DFT results

We ran r2SCAN meta-GGA on Al₃Rh₂Ru₂Sn₂ [Cmmm] and found that its magnetic moment per atom is 0.00 μB per atom.